Computed values

Task: estimate the HSE result for Li2 Ni1 O4 Pt1 (space group P2/m).
Answer: volume per atom 9.3 Å^3/atom

Q: What does r²SCAN give for Li3NiH6 (space group R-3m)?
A: The volume per atom is 7.9 Å^3/atom.